First-principles data

bare Si(001)-2×1 surface, reaction AsH3(g) → AsH2* + H* (dissociative adsorption) at neighbouring atoms of two dimers in one row (bare Ge and bare Ge), periodic surface cell, 2.36 nm²; transition-state theory on r2SCAN+rVV10 (remark: this method missed its lab check on barriers; a state with two lone dangling bonds may have a lower, spin-polarized form); log10 of the rate in s⁻¹ per unoccupied site for gas-phase reactant at 1 Torr crossing the barrier at 600 °C: 4.6; log10 of the rate in s⁻¹ per unoccupied site for gas-phase reactant at 1 Torr crossing the barrier at 800 °C: 4.2; log10 of the rate in s⁻¹ per unoccupied site for gas-phase reactant at 1 Torr crossing the barrier at 1000 °C: 4.0; log₁₀ of the first-order rate constant for reaction from the adsorbed state, in s⁻¹, at 400 °C: 9.7; log₁₀ of the first-order rate constant for reaction from the adsorbed state, in s⁻¹, at 600 °C: 10.3; log₁₀ of the first-order rate constant for reaction from the adsorbed state, in s⁻¹, at 800 °C: 10.7
the gas-phase reaction Zr(allyl)Cl3 → ZrCl3 + allyl; CCSD(T)//PBE0-D3(BJ) (remark: not checked against measurements; the program warned about an electronic state); bond dissociation enthalpy (BDE) at 298 K: 267.5 kJ mol⁻¹